Within HSE06 on r²SCAN geometries, an O atom (bonded to 2 In and 1 Zn; 2.82 Å from the defect) at interstitial H (charge -1; as H on metal; nearest metals Zn at 1.8 Å, In at 2.0 Å, Ga at 2.8 Å, Ga at 3.1 Å and In at 3.2 Å) in non-crystalline InGaZnO4 (remark: such values missed their lab check; a learned potential made the glass; usually not the lowest form at this charge) is found to have a C_Q(¹⁷O) of -3.10 MHz.